DFT results

At the RPBE//r2SCAN+rVV10 level, the ligand transfer F* + Sn(acac)2 → acac* + SnF(acac), which hands acac to a top Zr atom (originally bonded to 6 F) on β-ZrF4(-111) (1.80 nm² cell) (remark: not checked against measurements) shows a reaction energy (from the separated reactants to the separated products) of -0.30 eV, a reaction energy (from the separated reactants to the adsorbed products, before desorption) of -0.04 eV and a desorption energy of the gaseous product of -0.26 eV. At the r2SCAN+rVV10//rev-vdW-DF2 level, the reaction CH2C(CH)CH2* → CH2CCH2* + CH* on Al/Rh-terminated RhAl(110) (remark: not checked against measurements) shows a reaction energy (each species adsorbed separately) of 0.41 eV. According to r2SCAN+rVV10//rev-vdW-DF2, SiH3Cl* → SiH2Cl* + H* on the Si-terminated Mo3Si(110) surface (remark: not checked against measurements) has a reaction energy (each species adsorbed separately) of 0.32 eV. According to optB88-vdW//rev-vdW-DF2, CHNH* → CH* + NH* on Si-terminated PtSi(011) (b < a < c) (remark: not checked against measurements; the surface itself rearranges) has a reaction energy (each species adsorbed separately) of 0.70 eV. According to optB88-vdW//r2SCAN+rVV10, the reaction Ru(tmm)(CO)3 → Ru(tmm)(CO)2* + CO (Ru(tmm)(CO)3 = tricarbonyl(trimethylenemethane)ruthenium) at a full inhibitor layer of acetic acid (bound by AcOH + OH* → C2H3O2* + H2O; 3.8 per nm²), less one molecule per cell, on disordered RuO2 layer on Ru(0001), with 3.8 OH per nm² (a model of ruthenium's native oxide) (1.57 nm² cell) (remark: not checked against measurements; its electronic state is in doubt; one patch of a glass that a learned potential made; the reference layer relaxed to a lower form) has a reaction energy (from the separated reactants to the separated products) of 0.68 eV. At the r2SCAN+rVV10//rev-vdW-DF2 level, the dissociation of adsorbed MoO(NH)(OH)Cl2 into adsorbed Mo(NH)(OH)Cl2 and O on Mo/N-terminated β-Mo2N(001) (remark: this method puts whole depositions too far uphill; the program warned about an electronic state) shows a reaction energy (each species adsorbed separately) of -0.08 eV. At the RPBE//r2SCAN+rVV10 level, the reaction Cl* + H* → HCl(g) (recombinative desorption) at the two atoms of one dimer (Ge-Cl and Sn-H) on otherwise clean Ge(001)-2×1 (2.56 nm² cell) (remark: not checked against measurements) shows a reaction energy (to the separated products) of 0.91 eV, a reaction energy (to the adsorbed products, before desorption) of 0.96 eV and a desorption energy of the gaseous product of -0.05 eV. According to HSE06-D3(BJ)//r2SCAN+rVV10, the reaction Mo(NMe2)4 → Mo(NMe2)3* + NMe2* (with one of the surface's O pulled off it and onto the Mo; Mo(NMe2)4 = tetrakis(dimethylamido)molybdenum) on amorphous MoO3 with 4.1 OH/nm² (model of the native oxide on Mo) (1.46 nm² supercell) (remark: not checked against measurements; one patch of a glass that a learned potential made) has a reaction energy (from the separated reactants to the adsorbed products) of -3.43 eV. According to r2SCAN+rVV10//rev-vdW-DF2, adsorbed Al(C2H5)3I + adsorbed Cu → adsorbed Al(C2H5)2I + adsorbed Cu(C2H5) on Al-terminated θ-CuAl2(001) (remark: this method puts whole depositions too far uphill; the surface itself rearranges) has a reaction energy (each species adsorbed separately) of -0.28 eV. At the RPBE//rev-vdW-DF2 level, the dissociation of adsorbed HCl into adsorbed Cl and H on Co/Si-terminated CoSi(100) (remark: not checked against measurements) shows a reaction energy (each species adsorbed separately) of -0.89 eV. According to optB88-vdW//r2SCAN+rVV10, the reaction aniline → NHPh* + H* (by N-H scission, opening one of the surface's Si-N bonds) on β-Si3N4(0001) surface terminated with 6.0 Si-H and 6.0 NH groups per nm² (1.50 nm² supercell) (remark: not checked against measurements) has a reaction energy (from the separated reactants to the adsorbed products) of 1.02 eV. According to rev-vdW-DF2, the elementary step CH3N(CH2)CH2CH(CH3)O* → CH3CH(O)CH2N(CH2)CH2* + H* on the Ni-terminated (100) surface of δ-Ni2Si (axes b < a < c) (remark: not checked against measurements) has a reaction energy (each species adsorbed separately) of 0.16 eV.